Calculated properties

Calculations on defect chalcopyrite zinc gallium telluride with a search for surface states (r2SCAN) (remark: may differ on a face or cut of like energy) yield a computed extent of unoccupied surface states into the band gap of 0.00 eV, a computed energy by which filled surface states extend into the bandgap of 0.38 eV and a computed total extent of surface states into the band gap of 0.38 eV. Calculations on thallium fluoride in Pm-3m, no. 221 with r2SCAN+rVV10 yield a modulus of rigidity of 13 GPa and a Young's modulus E of 37 GPa. Calculations on Hf3CN2 (310) in Immm, no. 71 with r²SCAN yield an electron work function of 3.54 eV. With r²SCAN, we obtain for tetragonal Nb4N3 (100) (slab: large) an O adsorption energy (r2SCAN) of -1.78 eV. Calculations on Zn2TaN3 in Cmc2_1, no. 36 with HSE06 with spin-orbit coupling where it matters, over all directions yield an average electron effective mass of 0.80 m_e. Calculations on MgRuGe (001) in P4/nmm, no. 129 (slab: large) with RPBE yield a ΔE_CO* (RPBE) of -0.53 eV. With r²SCAN, we obtain for CeCuAsH (0001) in P-3m1, no. 164 a surface formation energy of 1.34 J/m². With an optimally tuned hybrid (PBE-based, with a spin-orbit correction), we obtain for CaZn2N2 in P-3m1, no. 164 a computed optimally tuned hybrid-functional separation between the lowest direct gap and the fundamental gap of 0.00 eV. With r²SCAN, we obtain for TiTaN (01-11) in P3m1, no. 156 a molecular H2O adsorption energy (DFT, r2SCAN) of -0.81 eV. With r²SCAN, we obtain for the (201) surface of SmNi2Sn2 in P4/nmm (no spin) a surface formation energy of 1.25 J/m². Calculations on the (21-31) surface of SrRh3Zn2 in P6/mmm with r2SCAN+rVV10 yield an electron work function of 3.98 eV. With evGW0 from r2SCAN, we obtain for chalcopyrite BeSnAs2 in I-42d, no. 122 an evGW0 direct band gap of 1.76 eV. With r²SCAN, we obtain for ordered CsSe0.5S0.5 in P2_1/c, no. 14 a bulk modulus K of 8 GPa. With r2SCAN+U, we obtain for CuMnVO4 (010) in Cmcm, no. 63 a surface formation energy of 0.55 J/m². With r²SCAN, we obtain for Ti2Sn3 (010) in Cmce, no. 64 a surface formation energy of 1.15 J/m². Calculations on chromium substituting for titanium in ordered Hf0.25Ti0.75O2 in P2/c, no. 13 with the study of a defect in HSE06 (with r2SCAN's lattice and size correction) yield a donor level below the CBM (HSE06) of 3.28 eV, a defect acceptor charge transition level (CTL) relative to EV from the HSE06 hybrid functional of 1.69 eV and a min(ET − EV, EC − ET) for the deepest defect level in HSE06 of 1.69 eV. With HSE, we obtain for Sr2Sb2O5 in P21/m a computed band gap of 3.13 eV. With HSE, we obtain for SrCaPb in Pnma, no. 62 a computed direct band gap of 0.64 eV and a computed SOC-corrected band gap of 0.43 eV. With r²SCAN, we obtain for Sc2ZrAg in Fm-3m, no. 225 a computed band gap of 0.00 eV. Calculations on TbNi2Si2 (112) in I4/mmm, no. 139 (NM calculation) with r²SCAN yield a surface formation energy of 1.82 J/m². With r²SCAN, we obtain for CsNdCuTe3 in Cmcm, no. 63 a bulk modulus K of 19 GPa. With r²SCAN, we obtain for DyCuBi2 in P4/nmm, no. 129 (remark: 4f moments left out) a magnetization M of 0.00 μ_B/atom. With r2SCAN+rVV10, we obtain for BaVN2 in P4/nmm, no. 129 (NM calculation) a D_calc of 5.99 g/cm³ and an atomisation energy per atom of 5.37 eV atom⁻¹. With r2SCAN+U, we obtain for Mn16O31Se in Fmm2 a volume per atom of 9.7 Å^3/atom. Calculations on the (100) surface of MnSc2Se4 in Fd-3m with r²SCAN yield a surface formation energy of 0.55 J/m². Calculations on SnTeS in P2_1/c, no. 14 with r2SCAN+rVV10 yield a computed direct band gap of 1.40 eV. Calculations on the helium interstitial in Zr3N in R-3c, no. 167 with r²SCAN yield a binding energy for single-He insertion of -2.46 eV, a V(host + one He atom) − V(host) of 5.2 Å3 and a change in the cell's net magnetic moment due to a single helium interstitial of 0.00 Bohr magnetons. With r²SCAN, we obtain for Ti4InN in P63/mmc a volume per atom of 15.8 Å^3/atom. Calculations on Hf6Os7Al16 in Fm-3m, no. 225 with GGA-PBEsol yield a D_calc of 10.29 g/cm³, a ΔE vs. competing phases of 42 meV per atom and a DOS at EF of 0.54 per eV per atom. With r²SCAN, we obtain for the (01-11) surface of LiMg3Rh2 in P-3m1 an electron work function of 3.19 eV. With r²SCAN, we obtain for the (021) surface of V5C2 in C2/m a surface formation energy of 3.03 J/m². With r2SCAN+rVV10, we obtain for the (211) surface of Cu2BeSiTe4 in I-42m a semilocal EA of 4.23 eV and a semilocal ionization energy of 4.54 eV.